DFT results

## Li3Ag5 in P3m1, No. 156
PBEsol results
ΔH_f: -0.07 eV atom⁻¹

## WReSeTe3 in P3m1, No. 156
optB88-vdW results
remark: doubtful: it includes the strain energy of another functional's geometry
ΔH_f: 0.09 eV atom⁻¹

## Ge7Si in P3m1, No. 156
r2SCAN results
remark: doubtful: it includes the strain energy of another functional's geometry
ΔH_f: 0.01 eV atom⁻¹

## Co3Cu3Sn2 in R-3m, No. 166
LDA results
remark: doubtful: it includes the strain energy of another functional's geometry
ΔH_f: 0.13 eV atom⁻¹

## SnSi2O6 in C2, No. 5
PBEsol results
ΔH_f: -2.37 eV atom⁻¹

## NdCrSO6 in P-31c, No. 163
PBE+U results
ΔH_f: -2.36 eV atom⁻¹

## CaVAsBr in Pmm2
PBEsol results
ΔH_f: -0.60 eV atom⁻¹

## stannite-type Ag2ZnGeS4
r2SCAN results
ΔH_f: -0.46 eV atom⁻¹
measured: Ag2ZnGeS4 (phase not stated): formation enthalpy = -449.2 kJ/mol (298 K)

## YAl4N5 in Immm, No. 71
MACE-MPA-0+D3(BJ) (machine-learned potential) results
ΔH_f: -1.29 eV atom⁻¹

## Cd5Se2Te3 in I-4m2, No. 119
PBEsol results
ΔH_f: -0.44 eV atom⁻¹

## Mg2SiGeO6 in R3, No. 146
AM05 results
ΔH_f: -2.35 eV atom⁻¹

## Cu2Hg2N in P4/mmm, No. 123
PET-OMat-S (machine-learned potential) results
ΔH_f: 0.41 eV atom⁻¹